{"compound": "Cu→Al substitution (Cu in place of Al) at the Σ3 (111)[1-10] symmetric tilt GB in CsCl-structure RuAl", "system": "solute on the most highly compressed Al site, 0.62 nm² of boundary per solute atom", "method": "r2SCAN", "remark": "not checked against measurements", "segregation energy from substitutional solution in the RuAl bulk (negative when the solute is bound) [eV]": -0.47}